Calculated properties

Compound & Space group & Case & Theory & Volume [Å³/atom] \\
\hline
La₄Hg₃Zn & P4/mmm, No. 123 & external pressure of 8 GPa & HSE06 & 25.8 \\